DFT results

With HSE06 (partly with r2SCAN force constants) + T-matrix and Boltzmann transport, we obtain for a Mn-on-Si substitution (Mn_Si) in 4H-SiC (4H polytype, quasi-cubic Si site, q = -1, spin moment 4 μ_B, without phonon-carrier scattering, isotropic average) (remark: the same calculation in r2SCAN missed its lab check on dopants that give free carriers; the defect's scattering is probably a little low; leaves out scattering by the defect's spin or reorientation; rough, as its electronic state depends on the k-points) a lattice thermal conductivity at 300 K (1e17 defects/cm³) of 469 W/(m K), a lattice thermal conductivity at 300 K (1e18 defects/cm³) of 448 W/(m K), a lattice thermal conductivity at 300 K (1e19 defects/cm³) of 345 W/(m K) and a lattice thermal conductivity at 300 K (1e20 defects/cm³) of 179 W/(m K).

With HSE06 (partly with r2SCAN force constants) + T-matrix and Boltzmann transport, we obtain for an As-on-O substitution (As_O) in ZnInGaO4 [R3m] (uncharged defect, 1 unpaired electron, oxygen position with 1 Ga and 3 Zn in the first shell, ordered lattice, mean over crystal directions) (remark: the same calculation in r2SCAN missed its lab check; leaves out scattering by the defect's spin or reorientation; the real, disordered material conducts heat much less well) a lattice thermal conductivity at 300 K (1e17 defects/cm³) of 24.6 W/(m K), a lattice thermal conductivity at 300 K (1e18 defects/cm³) of 24.2 W/(m K), a lattice thermal conductivity at 300 K (1e19 defects/cm³) of 21.4 W/(m K) and a lattice thermal conductivity at 300 K (1e20 defects/cm³) of 13.9 W/(m K).

Calculations on a Cu-on-Ga substitution (Cu_Ga) in GaN (charge state 0, 2 unpaired spins, defect concentration 1e20 cm⁻³, isotropic average) with PBEsol (partly with r2SCAN force constants) + T-matrix and Boltzmann transport (remark: the same calculation in r2SCAN missed its lab check; leaves out scattering by the defect's spin or reorientation; rough, as its electronic state depends on the k-points; sensitive to a small gap between the defect's levels) yield a lattice thermal conductivity at 300 K (with only the defect's mass change) of 221 W/(m K) and a lattice thermal conductivity at 300 K (with only the defect's force-constant change) of 71.6 W/(m K).

With HSE06 (partly with r2SCAN force constants) + T-matrix and Boltzmann transport, we obtain for Ca on In's site in bixbyite In2O3 [Ia-3] (C2-symmetric In site, charge +1, no free-carrier scattering, 1e20 defects/cm³) (remark: the same calculation in r2SCAN missed its lab check on dopants that give free carriers; the defect's scattering is probably a little low) a lattice thermal conductivity at 300 K (free paths limited by boundaries to 20 nm) of 3.39 W/(m K), a lattice thermal conductivity at 300 K (free paths limited by boundaries to 100 nm) of 5.40 W/(m K) and a lattice thermal conductivity at 300 K (free paths limited by boundaries to 1000 nm) of 8.85 W/(m K).